Simulation summary

Task: estimate the r2SCAN+rVV10 result for Ba3SbBO3 (P63/mmc).
Answer: highest phonon frequency 1235 cm-1, highest longitudinal phonon frequency at gamma 1230 cm-1, mean phonon frequency 312 cm-1, Debye temperature of the mean phonon frequency 599 K, widest phonon gap 306 cm-1 and zero point energy 58.1 meV/atom

Task: estimate the r²SCAN result for TaNb2O6 (tantalum niobium oxide) (P42/mnm) (remark: has imaginary modes; may be too low, without LO-TO splitting).
Answer: highest phonon frequency 841 cm-1

Q: What does r²SCAN give for La3Cu4P4O2 (I4/mmm)?
A: The highest phonon frequency is 530 cm-1, the mean phonon frequency is 202 cm-1, the Debye temperature of the mean phonon frequency is 387 K, the widest phonon gap is 22 cm-1, the zero point energy is 37.5 meV/atom and the isochoric specific heat at 298 K is 0.356 J/(g K).

Task: estimate the r2SCAN+rVV10 result for ZrTe5 (Cmcm) (remark: may be too low, without LO-TO splitting).
Answer: highest phonon frequency 235 cm-1

Q: What does r2SCAN+U give for perovskite NdTiO3?
A: The highest phonon frequency is 653 cm-1, the highest longitudinal phonon frequency at gamma is 653 cm-1, the mean phonon frequency is 321 cm-1, the Debye temperature of the mean phonon frequency is 615 K, the widest phonon gap is 61 cm-1 and the zero point energy is 59.6 meV/atom.

Task: estimate the r2SCAN+U result for Ba3Fe2PtO9 (P63mc) (remark: may be too low, without LO-TO splitting).
Answer: highest phonon frequency 684 cm-1

Task: estimate the r²SCAN result for Hf7TiO16 (hafnium titanium oxide) (P1).
Answer: highest phonon frequency 801 cm-1, highest longitudinal phonon frequency at gamma 801 cm-1, mean phonon frequency 370 cm-1, Debye temperature of the mean phonon frequency 709 K, widest phonon gap 0 cm-1 and zero point energy 68.8 meV/atom

Q: What does r²SCAN give for Tc5Si3 (technetium silicide) (I4/mcm)?
A: The highest phonon frequency is 535 cm-1, the mean phonon frequency is 230 cm-1, the Debye temperature of the mean phonon frequency is 442 K, the widest phonon gap is 0 cm-1, the zero point energy is 42.8 meV/atom and the isochoric specific heat at 298 K is 0.309 J/(g K).

Q: What does r²SCAN give for Sr2TbRuO6 (P21/c)?
A: The highest phonon frequency is 758 cm-1, the mean phonon frequency is 302 cm-1, the Debye temperature of the mean phonon frequency is 579 K, the widest phonon gap is 107 cm-1, the zero point energy is 56.1 meV/atom and the isochoric specific heat at 298 K is 0.383 J/(g K).

Task: estimate the r2SCAN+U result for DyCrTeO6 (P-31c).
Answer: highest phonon frequency 746 cm-1, mean phonon frequency 395 cm-1, Debye temperature of the mean phonon frequency 758 K, widest phonon gap 66 cm-1, zero point energy 73.5 meV/atom and isochoric specific heat at 298 K 0.372 J/(g K)

Q: What does r2SCAN+rVV10 give for P-copper tungsten sulfide?
A: The highest phonon frequency is 460 cm-1, the mean phonon frequency is 225 cm-1, the Debye temperature of the mean phonon frequency is 431 K, the widest phonon gap is 138 cm-1, the zero point energy is 41.8 meV/atom and the isochoric specific heat at 298 K is 0.352 J/(g K).

Task: estimate the r²SCAN result for CsLiSO3·2H2O (Cm).
Answer: highest phonon frequency 3464 cm-1, highest longitudinal phonon frequency at gamma 3464 cm-1, mean phonon frequency 814 cm-1, Debye temperature of the mean phonon frequency 1562 K, widest phonon gap 1602 cm-1 and zero point energy 151.4 meV/atom